DFT results

We ran r2SCAN meta-GGA on RuPt (P4/nmm) and found that its interband contribution to ε2 at 3 eV is 19 and its interband contribution to ε2 at 5 eV is 5.0.

We ran HSE06 hybrid DFT on TaMoO5 (C2/c, monoclinic) and found that its calculated bandgap is 1.5 eV.

We ran r2SCAN meta-GGA on Ca2Ge2Si (C2/m, monoclinic) and found that its color coordinate L* is 69, its a* coordinate in CIELAB color space is 2, its CIELAB b* is -3 and its CIELAB chroma is 3.

When ZnCrTi(PO4)3 (R3c, rhombohedral) is calculated with HSE06 hybrid DFT, the calculated minimum direct band gap is 3.83 eV.

When CePd2Al8 (C2/m, monoclinic) is calculated with r2SCAN meta-GGA, the volume dependence of the magnetic moment, ∂ln m/∂ln V is 0.58 and the bulk modulus B is 102 GPa.

When Ba3Zn3Ge2 (Cmcm, orthorhombic) is calculated with r2SCAN meta-GGA, the g(EF) is 0.48 per eV per atom.

When LaMgNi2 (Pnma, orthorhombic) is calculated with r2SCAN meta-GGA, the formation energy from the elements is -0.2 eV atom⁻¹.

We ran r2SCAN + SOC on RbSrInO3 (Cmcm, orthorhombic) and found that its valence-band spin splitting Δv is 0.00 meV, its valence-band linear Rashba/Dresselhaus spin-splitting coefficient is 0.00 eV Å, its conduction-band spin splitting is 0.00 meV and its CB spin-splitting coefficient α is 0.00 eV Å.